Calculated properties

TiRh2Pd [P4/mmm], point defect V_Ti (q = 0), 32-atom cell, from the pure elements by DFT-r2SCAN → defect formation energy 4.43 eV
In2SnBr2I2 [C2/m] by HSEsol → conduction-band effective mass 0.54 mₑ
Y4AuCu2Zn (10-10) surface [R-3m], 5.7 Å film by BLYP → workfunction 2.13 eV
Ca2PdNi3As4 [P-4m2] by PBEsol+DMFT → highest long-lived on-site d-electron moment in the paramagnetic (PM) phase 0.186 μ_B, largest instantaneous d-shell magnetic moment 1.004 μ_B